Computed values

r2SCAN gives a Zn atom (neighbours O at 1.89, 1.96, 1.96 and 2.07 Å; nearest metal Ga at 2.99 Å; 5.54 Å from the defect) at an O vacancy holding one H (charge 0; as H on metal; the missing O was bonded to 2 In and 1 Zn; nearest metals Zn at 1.7 Å, In at 2.3 Å, In at 2.4 Å, Ga at 3.2 Å and Ga at 3.7 Å) in reduced-density amorphous InGaZnO₄ (ρ = 4.75 g cm⁻³) (remark: a learned potential made the glass; this form is never the stable one in HSE06) a Ns↑ − Ns↓ in the atom's PAW sphere of 0.003 electrons, a p spin population ρp inside the atom's PAW sphere of 0.003 electrons and a d-orbital spin population in the atom's PAW sphere of 0.003 electrons.